{"compound": "amorphous indium-gallium oxide (1:1 In:Ga)", "system": "O atom (bonded to 3 In and 1 Ga; 2.42 Å from the defect) at interstitial H (charge -1; as H on metal; nearest metals Ga at 1.6 Å, In at 2.0 Å, Ga at 2.7 Å, In at 2.7 Å and Ga at 3.3 Å)", "method": "HSE06 on r2SCAN geometries", "remark": "such values missed their lab check; a learned potential made the glass; usually not the lowest form at this charge", "nuclear quadrupole coupling constant C_Q of ¹⁷O [MHz]": 1.60}
{"compound": "clean (111) surface of aluminum", "system": "N atom (bonded to O and N) of intact adsorbed N2O, surface coverage 0.91 nm⁻²", "method": "r2SCAN+rVV10", "remark": "at best metastable, as a reacted form is lower", "N-O bond distance [Å]": 1.31, "bond distance R(N–N) [Å]": 1.34, "height above the topmost non-hydrogen atom of the adsorbate-free surface [Å]": 2.3}
{"compound": "c-BN", "system": "pair made of C substituting for B and C substituting for B, charge +1, spin 1/2, about Cs symmetry, nucleus: B with 4 N at 1.55 to 1.60 Å, 2.56 Å from the atom with the most spin, mean of 2 alike", "method": "r2SCAN on HSE06 geometries", "remark": "in a test radical the isotropic part was over 25% off the all-electron value", "isotropic ¹¹B hyperfine coupling constant [MHz]": 6.58, "dipolar hyperfine coupling T of ¹¹B (A∥ = a_iso + 2T) [MHz]": 1.25}
{"compound": "HfZrO4", "space_group": "Pc", "system": "pair made of N substituting for O and N substituting for O, polar orthorhombic phase, Hf and Zr in alternate (001) planes, charge +1, spin 1/2, on the O site with 1 Hf and 2 Zr at a mean 2.11 Å and the O site with 1 Hf and 2 Zr at a mean 2.11 Å, about C1 symmetry, nucleus: Hf with 6 O at 2.04 to 2.25 Å and 1 N at 2.34 Å, 3.18 Å from the atom with the most spin", "method": "DFT-HSE06", "remark": "the isotropic part lacks core polarization", "smallest-magnitude principal value of the ¹⁷⁷Hf hyperfine tensor [MHz]": 75.9, "intermediate-magnitude principal value of the ¹⁷⁷Hf hyperfine tensor [MHz]": 76.2, "¹⁷⁷Hf A-tensor eigenvalue of largest magnitude [MHz]": 93.1}
{"compound": "the gas-phase ligand exchange SnH(CH3)3 + BH3 → SnH2(CH3)2 + BH2CH3", "method": "transition-state theory with Eckart tunneling on PBE0-D3(BJ)//ωB97X-D3(BJ)", "remark": "not checked against measurements", "log10 of the bimolecular rate constant in cm³/(molecule·s) at 100 °C (high-pressure limit)": -15.4, "log10 of the bimolecular rate constant in cm³/(molecule·s) at 200 °C (high-pressure limit)": -14.9, "log10 of the bimolecular rate constant in cm³/(molecule·s) at 300 °C (high-pressure limit)": -14.5, "log10 of the bimolecular rate constant in cm³/(molecule·s) at 400 °C (high-pressure limit)": -14.3}
{"compound": "zinc-blende GaAs", "space_group": "F-43m", "system": "As on Ga's site next to C on As's site, charge +1, atom: As with 1 C at 2.01 Å and 3 As at 2.53 Å, part of the defect", "method": "HSE06 ΔSCF on r2SCAN geometries", "remark": "such values missed their lab check; one k-point can split like atoms by about 0.3 eV", "As 3d core-level binding energy shift from the defect-free crystal [eV]": 2.31}
{"compound": "AlN", "system": "pair made of Ti substituting for Al and O substituting for N, charge -1, spin 3/2, about C1 symmetry, nucleus: Al with 3 N at 1.90 to 1.95 Å and 1 O at 1.91 Å, 2.85 Å from the atom with the most spin", "method": "PBEsol on HSE06 geometries", "remark": "the isotropic part lacks core polarization", "isotropic ²⁷Al HFCC [MHz]": 40.2, "b(²⁷Al) = (A∥ − A_iso)/2 [MHz]": 4.81}
{"compound": "NbAs", "space_group": "I41md", "system": "unsupported (001) film with a thickness of 2.95 nm, made, 20-atomic-layer asymmetric slab, ordered N adsorption on the Nb-terminated top side at 8.3 × 10¹⁴ atoms/cm², 300 K, conduction along the low-conductance in-plane <100> axis", "method": "RPBE on rescaled r2SCAN geometries", "remark": "not checked against measurements", "ballistic conductance per unit width at E − EF = -0.2 eV [G₀/nm]": 12.4, "ballistic conductance per unit width at E − EF = -0.1 eV [G₀/nm]": 10.8, "ballistic conductance per unit width at E − EF = +0.1 eV [G₀/nm]": 5.47, "ballistic conductance per unit width at E − EF = +0.2 eV [G₀/nm]": 4.93}